DFT results

## YNbSe4 [P2/m], 2D sheet, 1-layer-thick film
r²SCAN results
E_vac − EF: 5.91 eV

## LiMoC2 [R-3m], (11-20) surface plane, d_slab = 9.2 Å
r²SCAN results
DOS near EF (about ±0.2 eV): 0.379 states/eV per atom

## ordered Ge0.75Si0.25 [R3m], As substituting for Ge (next to 4 Ge), substituted fraction x = 1/21
GGA-PBEsol results
unit-cell edge length a: 3.973 angstrom
lattice parameter c: 19.60 angstrom
⟨dNN⟩ (dopant site, 4-fold coordination): 2.499 angstrom
change in average atomic volume: 0.675 %

## Co2Cu2Al [Imm2], (110) surface, 4.1 Å film
r²SCAN results
E_vac − EF: 4.67 eV

## alpha-Si3N4 [P31c], C substituting for N (site 4 of 4), 1 in 16
PBE+D3 results
total spin moment per cell: 1 Bohr magnetons
largest local spin magnetic moment μ_spin: 0.823 Bohr magnetons

## Si2N2O [Cmc2_1], S substituting for N, substituted fraction x = 1/16
GGA-PBE results
total spin moment per cell: 1 Bohr magnetons
largest local spin magnetic moment μ_spin: 0.114 Bohr magnetons

## Hf4TiSnS12 [P-1], sheet, 1 layer
MACE-MPA-0+D3(BJ) (machine-learned potential) results
energy of cleavage: 0.40 J/m²

## AuLiTe4 [P2/c], (010) surface plane, d_slab = 8.8 Å
PBE+D3(BJ) results
calculated bandgap energy: 0.58 eV